Simulation summary

zinc-blende GaAs, vacancy–Si complex (Vac_As–Si_As), charge +1, spin 1/2, about Cs symmetry, nucleus: As with 4 Ga at 2.45 to 2.48 Å, 2.45 Å from the atom with the most spin by DD-PBE0 on HSE06 geometries (remark: this charge is never the stable one) => ⁷⁵As nuclear quadrupole coupling constant 25.6 MHz, N↑ − N↓ in the atom's Voronoi cell 0.038 electrons